Calculated properties

| Formula | Symmetry | Case | Method | Remark | Energy of substitution [eV] |
|---|---|---|---|---|---|
| MgZn5S3Se3 | No. 8 | aluminum dopant on a zinc site (Al(Zn)) (site 4 of 5), 1 in 15 | r2SCAN+D3(BJ)-ATM | doubtful | 1.39 |